Computed values

ScInTe<sub>3</sub> (Cmc2<sub>1</sub>) (uniaxial strain ε = -4.5% along [100]) was studied in r2SCAN+D3(BJ), where its mean atomic volume equals 32 Å³ per atom.

Pb<sub>2</sub>Cd<sub>3</sub>S<sub>4</sub>Se (R3m) was studied in PBEsol, where its m<sub>h</sub>* (harmonic average over directions) equals 0.387 m_0.

calcium astatide (P-3m1) ((0001) biaxial strain, ε = +3%) was studied in HSE06+D3, where its calculated E<sub>g</sub>^dir equals 3.665 eV, its m<sub>h</sub>* (harmonic average over directions) equals 0.597 m_0, its strain energy per atom equals 6.960 meV atom⁻¹ and its average in-plane stress (σ<sub>xx</sub> + σ<sub>yy</sub>)/2 (tensile > 0) equals 0.816 GPa.

WTiTe<sub>4</sub> (Cm) was studied in HSE06 (remark: doubtful: it includes the strain energy of another functional's geometry), where its E<sub>f</sub> equals -0.3 eV/atom.

Within PBEsol, Y2FeAu (P4/mmm) is found to have a mean atomic volume of 20 Å³ per atom.

SrMnIn<sub>3</sub> (Pm-3m) (uniaxial strain ε = -1% along [001]) was studied in PBEsol, where its mean atomic volume equals 26 Å³ per atom.

Ag₂AlTe₄Zn (C2) was studied in PET-OMat-S (machine-learned potential), where its mean atomic volume equals 31 Å³ per atom.

Co<sub>3</sub>GeSi (Cmcm) ((001) biaxial strain, ε = -0.8%) was studied in AM05, where its net magnetic moment μ equals 0.3 μ_B/atom.

Within r2SCAN, InAlO<sub>3</sub> (R3c) ((0001) biaxial strain, ε = -1.5%) is found to have a m<sub>h</sub>* (harmonic average over directions) of 2.197 m_0, a strain energy per atom of 7.324 meV atom⁻¹ and an average in-plane stress (σ<sub>xx</sub> + σ<sub>yy</sub>)/2 (tensile > 0) of -7.835 GPa.

Fe<sub>3</sub>Co<sub>3</sub>Pd<sub>2</sub> (P4mm) (external pressure of 9 GPa) was studied in MACE-MPA-0 (machine-learned potential), where its mean atomic volume equals 12 Å³ per atom.

Sc<sub>3</sub>Ni<sub>4</sub>Zn<sub>2</sub> (C2/m) was studied in r2SCAN, where its elastic Debye temperature θ<sub>D</sub> equals 351.7 K.

Within PBEsol, Al<sub>2</sub>VCr<sub>2</sub>N<sub>5</sub> (R3m) (in the unit cell of Hf<sub>2</sub>VCr<sub>2</sub>N<sub>5</sub>) (remark: doubtful) is found to have a density of states within about 0.2 eV of the Fermi energy of 0.227 states/eV per atom, a spin polarization ratio near the Fermi energy of -66.76 % and a largest on-site spin moment of 2.825 μ_B.